Computed values

crystal & system & theory & remark & result \\
\hline
N out-diffusion at the Si/Ti-terminated Ti₅Si₃(0001) surface & the most weakly bound atom of an adsorbed layer of 4.2 N atoms/nm² (2 per cell), with the others left on the surface, from its most stable site up to 2.15 Å deep to that on the surface & RPBE on rescaled rev-vdW-DF2 geometries & not checked against measurements; a whole plane shifted sideways, so it may depend on the slab's size; a lower route may have been missed & overall energy barrier without zero-point correction 3.05 eV \\
outward diffusion of F at the Mo(100) surface & 1.3 F atoms/nm², from its most stable site 2.15 to 4.3 Å deep to that up to 2.15 Å deep & BEEF-vdW on rescaled rev-vdW-DF2 geometries & not checked against measurements & overall energy barrier without zero-point correction 0.28 eV \\
hydroxylated monoclinic ZrO₂(001) with 7.5×10¹⁴ cm⁻² bridging OH groups & reaction O-H* + Ta(NMe2)5 → O-Ta(NMe2)4* + HNMe2 (first ligand exchange), 1.07 nm² cell & r2SCAN+rVV10 & this method missed its lab check on barriers; the path ends above the lowest product, and the step's own rise may be far lower & energetic span of the reaction path, desorption included (largest rise from any state to a later one) 1.02 eV \\
outward diffusion of H at the Co/Si-terminated CoSi2(110) surface & the most weakly bound atom of an adsorbed layer of 9.9 H atoms/nm² (8 per cell), with the others left on the surface, from its most stable site up to 2.15 Å deep to that on the surface & BEEF-vdW on rescaled rev-vdW-DF2 geometries & not checked against measurements; the saddle leads to a state with another adatom moved & overall energy barrier without zero-point correction 0.12 eV \\
outward diffusion of N at the Al-terminated Al3Ta(110) surface & the most weakly bound atom of an adsorbed layer of 4.3 N atoms/nm² (3 per cell), with the others left on the surface, from its most stable site 2.15 to 5 Å deep to that up to 2.15 Å deep & BEEF-vdW on rescaled rev-vdW-DF2 geometries & not checked against measurements & overall energy barrier without zero-point correction 0.61 eV \\
hydroxylated monoclinic HfO₂(1̄11) surface with terminal and bridging OH densities of 2.3 and 2.3 nm⁻², respectively & reaction O-H* + TaCl5 → O-TaCl4* + HCl (first ligand exchange), 1.31 nm² cell & HSE06-D3(BJ)//r2SCAN+rVV10 & r2SCAN+rVV10 missed its lab check on barriers; other bonds change too; the path ends above the lowest product, and the step's own rise may be far lower; the saddle may be that of another motion & energetic span of the reaction path, desorption included (largest rise from any state to a later one) 1.92 eV \\
inward hydrogen diffusion at NiAl(100) (Al-terminated) & the most weakly bound atom of an adsorbed layer of 10.6 H atoms/nm² (7 per cell), with the others left on the surface, from its most stable site up to 2.15 Å deep to that 2.15 to 4.3 Å deep & BEEF-vdW on rescaled rev-vdW-DF2 geometries & not checked against measurements & overall energy barrier without zero-point correction 0.82 eV \\
inward fluorine diffusion at PtSi(011) (Si-terminated) & axes b < a < c, the most weakly bound atom of an adsorbed layer of 5.1 F atoms/nm² (4 per cell), with the others left on the surface, from its most stable site on the surface to that up to 2.37 Å deep & r2SCAN+rVV10 on rescaled rev-vdW-DF2 geometries & not checked against measurements; the saddle leads to a state with a displaced host atom & overall energy barrier without zero-point correction 5.16 eV \\
HfF₄(100) & ligand transfer F* + Sn(acac)2 → acac* + SnF(acac), which hands acac to a top Hf atom (originally bonded to 6 F), 1.52 nm² cell & RPBE//r2SCAN+rVV10 & r2SCAN+rVV10 missed its lab check on barriers; a lower path may exist; a more strongly bound state lies off this path; no saddle was found & effective barrier including desorption, defined as the largest rise from any state to a later state 0.42 eV \\
Ge(100)-(2×1), with one H on each dimer atom & etch step (*Ge)2(*GeH)Ge• + FNO(g) → (*Ge)2(*GeH)GeF + NO(g) (the dangling bond taking F from FNO), 1.28 nm² cell & RPBE//r2SCAN+rVV10 & r2SCAN+rVV10 missed its lab check on barriers; no saddle was found; semilocal DFT tends to lower or remove radicals' barriers; the barrier from the intact adsorbed state is unknown & overall reaction barrier, taken as the greatest climb from any state to a later one on the energy profile including desorption 0.00 eV \\
anatase TiO₂(001) surface hydroxylated with 4.7 singly coordinated (terminal) OH per nm² & reaction O-Ti(NMe2)3* → O-Ti(NMe2)(NMeCH2)* + HNMe2 (hydrogen transfer between ligands; following O-H* + Ti(NMe2)4 → O-Ti(NMe2)3* + HNMe2; the grafted Ti is bonded to one O of the surface), 1.28 nm² cell & r2SCAN+rVV10 & not checked against measurements; the path ends above the lowest product, and the step's own rise may be far lower; the starting surface has a lower form & energetic span of the reaction path, desorption included (largest rise from any state to a later one) 2.51 eV \\
inward diffusion of S at the Al-terminated γ-TiAl(110) surface & indices of the four-atom cell, 1.5 S atoms/nm², from its most stable site up to 2.15 Å deep to that 2.15 to 5 Å deep & r2SCAN+rVV10 on rescaled rev-vdW-DF2 geometries & not checked against measurements; the slab may have a lower magnetic state; metastable, as a structure with a displaced host atom lies lower & overall energy barrier without zero-point correction 2.49 eV \\
ZnF₂(110) & ligand transfer F* + SiCl2(CH3)2 → Cl* + SiFCl(CH3)2, which hands Cl to a top Zn atom (originally bonded to 5 F), 1.65 nm² cell & rev-vdW-DF2//r2SCAN+rVV10 & r2SCAN+rVV10 missed its lab check on barriers; a more strongly bound state lies off this path & effective barrier including desorption, defined as the largest rise from any state to a later state 0.81 eV \\
migration of atomic nitrogen into the Rh(211) stepped surface & 1.4 N atoms/nm², from its most stable site on the surface to that up to 2.15 Å deep & RPBE on rescaled rev-vdW-DF2 geometries & the same calculation in rev-vdW-DF2 missed its lab check & overall energy barrier without zero-point correction 1.56 eV \\
β-Si3N4(0001) with 6.0 NH2 and 6.0 NH per nm² & reaction N-H* + CoCp(CO)2 → N-Co(CO)2* + CpH (first ligand exchange), 1.50 nm² cell & rev-vdW-DF2//r2SCAN+rVV10 & r2SCAN+rVV10 missed its lab check on barriers; the path ends above the lowest product, and the step's own rise may be far lower & energetic span of the reaction path, desorption included (largest rise from any state to a later one) 2.05 eV \\
hydroxylated (111) surface of bixbyite-type In₂O₃, bearing 3.4 bridging OH groups per square nanometre & reaction O-H* + SnMe(NMe2)3 → O-SnMe(NMe2)2* + HNMe2 (first ligand exchange), 1.78 nm² cell & HSE06-D3(BJ)//r2SCAN+rVV10 & r2SCAN+rVV10 missed its lab check on barriers; a barrierless path may exist; the path ends above the lowest product, and the step's own rise may be far lower; the saddle may be that of another motion & energetic span of the reaction path, desorption included (largest rise from any state to a later one) 0.83 eV \\